Calculated properties

potassium tantalum oxide in R-3; HSE; lowest zone-centre optic mode frequency (negative when imaginary): 95.73 cm⁻¹
10H-zinc(II) sulfide, -0.8% biaxial strain in the (0001) plane; r²SCAN; lowest zone-centre optic mode frequency (negative when imaginary): 27.70 cm⁻¹; average high-frequency dielectric constant: 5.426; n<sub>∞</sub> (orientational average): 2.329; birefringence (n<sub>e</sub> − n<sub>o</sub>): 0.018 [expt.: unstrained ZnS (phase not stated): electronic permittivity = 5.13 (square of refractive index); unstrained ZnS (wurtzite, P63mc): size of the birefringence = 0.02; unstrained ZnS (β, cubic, F-43m): refractive index = 2.368 (single crystal, at 589 nm)]
IrRhPt10 in I4/mmm, at 3 GPa; GGA-PBEsol; lowest zone-centre optic mode frequency (negative when imaginary): 54.42 cm⁻¹
NaLuSb2O6 in R3, on the lattice of NaLuBi2O6; r2SCAN+D3(BJ)-ATM; lowest zone-centre optic mode frequency (negative when imaginary): 98.29 cm⁻¹; average high-frequency dielectric constant: 4.508; n<sub>∞</sub> (orientational average): 2.123; birefringence (n<sub>e</sub> − n<sub>o</sub>): 0.009
Cu<sub>2</sub>K<sub>6</sub>IBr<sub>3</sub> in C2, on the lattice of K6Au2IBr3; GGA-PBEsol; lowest zone-centre optic mode frequency (negative when imaginary): 41.99 cm⁻¹
Ba<sub>2</sub>SbZnN in P4/mmm; HSE; lowest zone-centre optic mode frequency (negative when imaginary): -173.5 cm⁻¹
1T-tantalum(IV) sulfide, +2.4% uniaxial strain along [11-20]; r2SCAN+D3(BJ); lowest zone-centre optic mode frequency (negative when imaginary): 217.3 cm⁻¹
Ti<sub>4</sub>O<sub>5</sub> in I4/m; MACE-MPA-0 (machine-learned potential); lowest zone-centre optic mode frequency (negative when imaginary): 74.74 cm⁻¹
CoPt4 in I4/m; GGA-PBEsol; lowest zone-centre optic mode frequency (negative when imaginary): 106.2 cm⁻¹
NbLaBa<sub>2</sub>O<sub>6</sub> in C2/m, +1% uniaxial strain along [100]; HSE; lowest zone-centre optic mode frequency (negative when imaginary): 42.29 cm⁻¹
BaSb<sub>2</sub>Al<sub>2</sub>O<sub>7</sub> in R32, +1.2% uniaxial strain along [11-20]; GGA-PBEsol; lowest zone-centre optic mode frequency (negative when imaginary): 42.97 cm⁻¹; average high-frequency dielectric constant: 3.518; n<sub>∞</sub> (orientational average): 1.876
ZnCuIrSr in R3m, -1.5% uniaxial strain along [1-100], other dimensions held; GGA-PBEsol; lowest zone-centre optic mode frequency (negative when imaginary): 65.64 cm⁻¹
Bi<sub>2</sub>ScNaO<sub>6</sub> in R3, -1.5% biaxial strain in the (0001) plane; r²SCAN; lowest zone-centre optic mode frequency (negative when imaginary): 109.7 cm⁻¹
TiFe2Pb in Fm-3m; BEEF-vdW; lowest zone-centre optic mode frequency (negative when imaginary): 193.0 cm⁻¹
B<sub>2</sub>Al<sub>4</sub>P<sub>5</sub>As in P3m1, +1.5% biaxial strain in the (0001) plane; r²SCAN; lowest zone-centre optic mode frequency (negative when imaginary): 63.14 cm⁻¹
CrIr3 in Pm-3m, +0.75% biaxial strain in the (110) plane; r²SCAN; lowest zone-centre optic mode frequency (negative when imaginary): 122.8 cm⁻¹